Computed values

Cu with 0.15% Zr, 160 nm grains and Σ5(310) boundaries by PBE with saddles => solute left in the grains 0.078 at%, segregation energy -1.63 eV, log10 of the lifetime in hours 6.39